Calculated properties

| Compound | Case | Functional | Minimum Wiberg bond order between Te and a carboxyl O of the ligand | Highest Wiberg bond index for coordination of the ligand's carboxyl oxygen to tellurium | Te–O(oxo) Wiberg bond order | Lowest Te–OH Wiberg bond index | Te–OH Wiberg bond order (highest value) |
|---|---|---|---|---|---|---|---|
| [TeO(C2HO4)2(OH)3]⁻(aq) | octahedral, singlet, ligand bound by 2 carboxyl O, protonated at carboxyl O ×2; ligand, in any protonation state: oxalate | ωB97M-V/SMD//B3LYP-D4 with no outer waters | 0.33 | 0.34 | 1.00 | 0.63 | 0.65 |